La3Rh2Pd2Sn4 (space group No. 71) | DFT (r2SCAN) | Rh–Sn nearest-neighbor distance: 2.60 angstrom | Pd–Sn nearest-neighbor distance: 2.63 angstrom | La–Rh nearest-neighbor distance: 3.35 angstrom | La–Pd nearest-neighbor distance: 3.41 angstrom
Nb4ZnC2Sb (space group P-6m2) | DFT (r2SCAN) | Nb–C nearest-neighbor distance: 2.19 angstrom | Nb–Zn nearest-neighbor distance: 2.85 angstrom | Nb–Sb nearest-neighbor distance: 2.87 angstrom
VCuZn (space group No. 107) | DFT (r2SCAN) | Cu–Zn nearest-neighbor distance: 2.55 angstrom | V–Cu nearest-neighbor distance: 2.64 angstrom
C12H10N6 (space group No. 2) | r²SCAN+rVV10 | H–N nearest-neighbor distance: 1.02 angstrom | C–H nearest-neighbor distance: 1.08 angstrom | C–N nearest-neighbor distance: 1.28 angstrom